RPBE gives interstitial F diffusion along the (131) twin boundary in C54-type TiSi2 (in the a<b<c setting) (remark: not checked against measurements; some host atoms leave their sites in the lowest form) an E_segr vs the same defect in bulk TiSi2 (<0 = bound) of -0.97 eV.